DFT (PBEsol) run on tetragonal ThOSe in P4/nmm, S-on-Se substitution (S_Se), 1 out of 8 finished: substitutional energy = -0.3 eV
rev-vdW-DF2 run on tetragonal Fe2AsCl in P4mm finished: cell volume per atom = 18 Å³ per atom
DFT (PBEsol) run on orthorhombic Hf2ZrNbO8 in Amm2, neutral interstitial Nb (Nb_i), relative to the pure elements, supercell of 24 atoms (remark: doubtful) finished: ΔEf = 3.7 eV
PET-OMat-S (machine-learned potential) run on monoclinic ScNi6C2TeS in Pm finished: enthalpy of formation = -0.1 eV per atom